substitutional Mg on Ni sites at the (011) twin boundary of MnP-type NiSi, site of lowest segregation energy, one solute atom per 0.66 nm²
functional: r2SCAN
nearest Si neighbor distance of the Mg solute: 2.50 Å
nearest Ni neighbor distance of the Mg solute: 2.53 Å
Bader charge of the Mg solute: 1.60 e
V_Vor(Mg solute): 13.9 Å3